{"formula": "thermal ALD of Rh on Rh(211) using Rh(hfac)(CO)2 followed by O3", "case": "doses: 10 Pa for 2 s then 100 Pa for 10 s, with 5 s purges, hfac: hexafluoroacetylacetonate", "xc": "a mean-field microkinetic model on rev-vdW-DF2 (worse than guessing on published processes)", "remark": "this model missed its lab check; every site acts as a step edge in the model; the precursor already loosens a ligand as it lands; the model has no sink for the precursor's carbon, so any that stays limits growth; crowding rests on a rough rule; saturation is unsure, as dense layers rebuild the surface; no growth of Rh, with solid RhO2 favoured; that may be false, as this functional puts deposition too far uphill", "net Rh GPC at 100 °C [atoms/nm²]": 0.00, "net Rh GPC at 200 °C [atoms/nm²]": 0.00, "net Rh GPC at 300 °C [atoms/nm²]": 0.00}
{"formula": "thermal ALD of RhSi on Si-terminated MnP-type RhSi(011) (axes b < a < c) from Rh(acac)(CO)2, then SiH2I2", "case": "doses: 10 Pa for 2 s then 100 Pa for 10 s, with 5 s purges, acac: acetylacetonate", "xc": "a mean-field microkinetic model on r²SCAN+rVV10//rev-vdW-DF2 (worse than guessing on published processes)", "remark": "this model missed its lab check; growth from the precursor alone may be false; the precursor already loosens a ligand as it lands; the model has no sink for the precursor's carbon, so any that stays limits growth; some by-products' volatility is assumed; no growth of RhSi, with solid SiO2 favoured; that may be false, as this functional puts deposition too far uphill", "net Rh GPC at 200 °C [atoms/nm²]": 0.00, "net Si GPC at 200 °C [atoms/nm²]": 0.00, "net Rh GPC at 300 °C [atoms/nm²]": 0.00, "net Si GPC at 300 °C [atoms/nm²]": 0.00, "net Rh GPC at 400 °C [atoms/nm²]": 0.00, "net Si GPC at 400 °C [atoms/nm²]": 0.00}
{"formula": "thermal ALD of RhAl on Al/Rh-terminated RhAl(110) from [RhCl(PF3)2]2, then AlH(CH3)2", "case": "doses: 10 Pa for 2 s then 100 Pa for 10 s, with 5 s purges", "xc": "a mean-field microkinetic model on r²SCAN+rVV10//rev-vdW-DF2 (worse than guessing on published processes)", "remark": "this model missed its lab check; growth from the precursor alone may be false; unlimited, CVD-like growth from an endless supply of gas, off the film's composition, with solid Rh2P favoured; the amount may depend on the film's assumed reach; the co-reactant alone keeps depositing its own metal; not yet steady", "net Rh GPC at 400 °C [atoms/nm²]": 35}